Computed values

Sc₅MgSi in P2₁/m, No. 11 / r2SCAN meta-GGA / density: 2.88 g/cm³ / energy above competing phases: 42 meV/atom / cohesive energy: 4.07 eV/atom / states at Fermi level: 0.69 per eV per atom
PdB in Fm-3m, No. 225 / r2SCAN meta-GGA / density: 8.69 g/cm³ / cohesive energy: 4.72 eV/atom / states at Fermi level: 0.37 per eV per atom
Sr2MgIn2N4 in C2/m / r2SCAN meta-GGA / density: 5.48 g/cm³ / energy above competing phases: 45 meV/atom
Hf₂GeO₆ in P2₁2₁2₁, No. 19 / r2SCAN+U / density: 8.92 g/cm³
CrNiC in Pnma, No. 62 / r2SCAN meta-GGA / density: 7.24 g/cm³ / energy above competing phases: 96 meV/atom / cohesive energy: 5.16 eV/atom / states at Fermi level: 0.47 per eV per atom
Y₂Mn₂O₅ in P-4m2, No. 115 / r2SCAN+U / density: 4.83 g/cm³ / energy above competing phases: 176 meV/atom
Ta₂VN₅ in P-1, No. 2 / r2SCAN meta-GGA / density: 8.12 g/cm³ / cohesive energy: 6.63 eV/atom
NaGaCr₂O₄ in P2₁/m, No. 11 / r2SCAN+U / density: 4.60 g/cm³ / energy above competing phases: 190 meV/atom